DFT results

| Compound | Space group | System | Functional | Result |
|---|---|---|---|---|
| BaCaMg6La4 | I4/mmm, #139 | - | MS0 | cell volume per atom 33 Å^3/atom |
| Mg3Zn2Se2Te3 | R3m, #160 | +3% (10-10) biaxial strain, out-of-plane dimension fixed | DFT (PBEsol) | lowest Γ-point phonon frequency excluding acoustic modes (imaginary reported as negative) 28.55 1/cm |